{"formula": "trigonal ZnMg₂O₃", "sg": "P3̄m1, no. 164", "xc": "HSE06 hybrid DFT", "theoretical min. direct gap [eV]": 5.08, "density ρ [g/cm^3]": 4.75, "energy relative to the most stable decomposition products [meV/atom]": 43}
{"formula": "tetragonal Al₂ZnSiN₄ (110)", "sg": "I4̄2m, no. 121", "xc": "r2SCAN meta-GGA", "E_surf [J/m2]": 2.44}
{"formula": "orthorhombic CuBiAgSbS₄", "sg": "Pmn2₁, no. 31", "xc": "r2SCAN+D4", "bulk modulus B [GPa]": 46}
{"formula": "beta-MoGe2", "sg": "I4/mmm", "case": "(001) surface, slab: large", "xc": "r2SCAN meta-GGA", "adsorption energy E_ads of C at the r2SCAN level [eV]": 2.39, "adsorption energy E_ads of O at the r2SCAN level [eV]": 0.58, "E_ads(C) − E_ads(O) (r2SCAN) [eV]": 1.81}
{"formula": "orthorhombic Zr₁₆Li₇N₂₄", "sg": "Pmmm, no. 47", "xc": "r2SCAN meta-GGA", "volume per atom [A^3/atom]": 12.0}
{"formula": "ScAlW3O12", "sg": "P213", "xc": "HSE06 hybrid DFT", "theoretical band gap [eV]": 5.94}
{"formula": "SiP2O7NH3", "sg": "P3", "case": "(11-20) surface", "xc": "r2SCAN+rVV10", "E_surf [J/m2]": 0.99}
{"formula": "monoclinic La₁₃Cs₁₁N₂Se₃S₂₀", "sg": "Pm, no. 6", "xc": "DD-r2SCANH with spin-orbit coupling", "theoretical band gap [eV]": 2.50}
{"formula": "monoclinic Ta₈RbB₂Te₈", "sg": "Cm, no. 8", "xc": "r2SCAN meta-GGA", "enthalpy of formation [eV/atom]": -0.61}
{"formula": "triclinic Cu₂Se", "sg": "P1̄, no. 2", "case": "element: Cu, temperature: 600, vacancies: 0", "xc": "PET-MAD corrected by r2SCAN, by classical dynamics", "remark": "from a line fitted to a curved Arrhenius plot", "Ea for Cu diffusion (perfect lattice, DFT-corrected MLIP-MD) [eV]": 0.33}
{"formula": "orthorhombic W₂₃UN₄₈", "sg": "C222, no. 21", "xc": "r2SCANh", "enthalpy of formation [eV/atom]": -0.26}
{"formula": "orthorhombic Al₈Ga₈GeSi₃Sb₈Te₄ (102)", "sg": "P222, no. 16", "xc": "r2SCAN+rVV10", "E_surf [J/m2]": 0.76}